Crystal  Symmetry  System  Theory  Remark  Result
amorphous InGaZnO4 of low density (5.24 g/cm³)  -  Zn atom (bonded to 4 O at 1.95 to 2.03 Å), defect-free, quenched sample 5  r2SCAN with semicore states  such values missed their lab check; a learned potential made the glass  electric quadrupole interaction constant C_Q(⁶⁷Zn) -13.9 MHz
Cu_3/Ge(100)-p(2×2), clean, asymmetric dimers  -  unreacted with the surface  PBEsol  the same calculation in r2SCAN+rVV10 missed its lab check; may include a change of the surface itself; an atom lies within the surface  energy of the heaped or upright form less the flat-lying form -0.59 eV
WS2 (4 layers, stacking order AbA BcB CaC AcA)  -  sites lettered from the bottom, anions in capitals  rev-vdW-DF2  not checked against measurements  average electrostatic potential at the atoms of layer 2 relative to those of layer 1 (layers numbered from the bottom) -52.3 mV; average electrostatic potential at the atoms of layer 3 relative to those of layer 2 (layers numbered from the bottom) -61.2 mV; average electrostatic potential at the atoms of layer 4 relative to those of layer 3 (layers numbered from the bottom) -8.9 mV
hydroxylated α-cristobalite SiO2(101) with 4.9 single silanols per nm²  -  reaction O-MoCl4* + Si2H6 → O-MoHCl3* + SiH2(SiH3)Cl (ligand swap with a co-reactant; following O-H* + MoCl5 → O-MoCl4* + HCl; the grafted Mo is bonded to one O of the surface), 1.63 nm² cell  rev-vdW-DF2//r2SCAN+rVV10  not checked against measurements  binding energy before reaction (negative if bound) -0.30 eV; E_rxn (separated products vs. separated reactants) 0.20 eV; pre-desorption reaction energy, from separated reactants to adsorbed products -0.37 eV; desorption energy E_des (gaseous product) 0.57 eV
alpha-molybdenum ditelluride  -  Cl incorporated on the Te sublattice, with the pure elements as reservoirs  rev-vdW-DF2 with HSE06 band edges  not checked against measurements  midgap formation energy -0.28 eV; favoured charge state with the Fermi energy at the middle of the band gap 1 e
H–Si(110) (every top-layer Si singly H-terminated)  -  reaction Si-H* + SiCl4 → Si-Cl* + SiHCl3, 1.25 nm² cell  HSE06-D3(BJ)//r2SCAN+rVV10  not checked against measurements  E(adsorbed products) − E(separated reactants) -0.52 eV; reaction energy including product desorption, relative to the separated reactants -0.12 eV; desorption energy E_des of the gas-phase product 0.40 eV
gas-phase dissociative ionization e⁻ + SnCl2(thf) → SnCl(thf) + Cl⁺ + 2 e⁻  -  thf: tetrahydrofuran  ωB97M-V//ωB97X-D3(BJ)  not checked against measurements  thermodynamic threshold energy at 0 K 17.13 eV
WY3B7  Cmcm  r2SCAN structure, axes a < c < b  r2SCAN + Boltzmann transport with a constant mean free path  this method missed its lab check; the bands' parts of the mean Hall coefficient nearly cancel, so unequal scattering could change even its sign  effective carrier density derived from the magnitude of the averaged Hall coefficient at 295 K 0.228 ×10²² cm⁻³; 295 K Hall mobility per nm of MFP 3.98 cm²/(V s)